First-principles data

a shorted capacitor of wurtzite Al0.67Sc0.33N (0001) between Ti-ended TiN(111) electrodes, 8 cation planes thick, ordered alloy with zigzag chains of the rarer cation, rock-salt TiN strained to fit the film, single domain, with 1/3 F added for each outermost cation at its top interface, polarized toward the top interface; RPBE on r²SCAN+rVV10 geometries (remark: the same calculation in HSE06 missed its lab check; the electrode is strained by up to 5.6%); n-type Schottky barrier with polarisation pointing away from the interface 0.50 eV; Schottky barrier for electrons ΦBn (P toward the contact) 1.13 eV; hole barrier height for polarization directed away from the interface 2.47 eV; hole Schottky barrier height with polarization pointing toward the interface 1.84 eV